1. Cr1 Mn5 O24 P6 [P1, No. 1]: r2SCAN+U electron effective mass along an axis tilted 4 degrees from [11̄0] 0.75 mₑ, electron effective mass along an axis tilted 4 degrees from [110] 0.91 mₑ
2. ordered Rb₀.₅Na₂.₅P [Immm, No. 71]: r2SCAN+rVV10 effective electron mass in the a direction 0.14 mₑ, me* along b 0.15 mₑ, electron effective mass along [001] 0.15 mₑ
3. C14H9BrN4O [C2/m]: r2SCAN+rVV10 electron effective mass along [001] 0.88 mₑ, me* along b 3.8 mₑ
4. O6 Pt1 Sb1 Sr2 [C2/m, No. 12]: DFT-r2SCAN me* along b 7.9 mₑ, effective mass mn* for electrons 7° away from the c axis 8.3 mₑ, mn* at 7° to the bc-plane normal 37 mₑ
5. Cl1 H2 La1 Se2 [P2₁/m, No. 11]: DFT-r2SCAN mn* at 3° to the bc-plane normal 1.1 mₑ, effective mass of electrons in the plane perpendicular to that direction 1.6 mₑ
6. Au1 Cs3 Te2 [R3̄c, No. 167]: r2SCAN+rVV10 in-plane (ab) electron effective mass 0.61 mₑ, electron effective mass along [001] 0.22 mₑ
7. C₁₁H₁₆NO₅P [P2₁, No. 4]: r2SCAN+rVV10 me* along b 1.8 mₑ
8. C16H13Cl2N3S [C2/c]: r2SCAN+rVV10 electron effective mass me* at 7° from the (001) normal 2.1 mₑ, me* along b 4.2 mₑ, electron mass 7° off the a-axis 21 mₑ
9. Co1 Ga1 S7 Tb3 [P6₃, No. 173]: DFT-r2SCAN in-plane (ab) electron effective mass 27 mₑ, electron effective mass along [001] 3.1 mₑ
10. Li1 Pa1 Rb1 S3 [Cmcm, No. 63]: r2SCAN+rVV10 effective electron mass in the a direction 4.6 mₑ, electron effective mass along [001] 7.6 mₑ, me* along b 25 mₑ
11. Li2 Na3 O5 Sb1 [C2/m, No. 12]: DFT-r2SCAN effective mass mn* for electrons 8° away from the c axis 0.40 mₑ, me* along b 0.43 mₑ, mn* at 8° to the bc-plane normal 0.48 mₑ
12. Tl2TaSCl5 [I4mm]: r2SCAN+rVV10 in-plane (ab) electron effective mass 1.1 mₑ, electron effective mass along [001] 9.5 mₑ
13. I1 P21 Rb4 [Cmcm, No. 63]: r2SCAN+rVV10 electron effective mass along [001] 0.61 mₑ, me* along b 1.0 mₑ, effective electron mass in the a direction 4.1 mₑ
14. NaW6CCl18 [P1]: r2SCAN+U+rVV10 electron mass 20° off the a-axis 14 mₑ, effective mass of electrons (29° from the normal to the a–c plane) 19 mₑ, electron effective mass along an axis tilted 7 degrees from [11̄1] 22 mₑ
15. Ba4 I4 Sn1 [C2/m, No. 12]: r2SCAN+rVV10 me* along b 0.27 mₑ, electron effective mass along an axis tilted 2 degrees from [101̄] 0.42 mₑ, electron effective mass me* at 23° from the (001) normal 1.2 mₑ
16. cesium tetrafluoroaurate(III) (CsAuF₄) [Immm, No. 71]: DFT-r2SCAN me* along b 1.3 mₑ, effective electron mass in the a direction 44 mₑ